DFT results

Compound & Case & Method & Bond length from Ge to the ligand's carboxyl O [Å] & Shortest bond length from Ge to hydroxide [Å] & Longest bond length from Ge to hydroxide [Å] \\
\hline
aqueous [Ge(C2H3O2)(OH)5]²⁻ & octahedral, singlet, ligand bound by 1 carboxyl O; ligand, in any protonation state: acetate & B3LYP-D4/C-PCM with no outer waters & 2.187 & 1.880 & 1.900 \\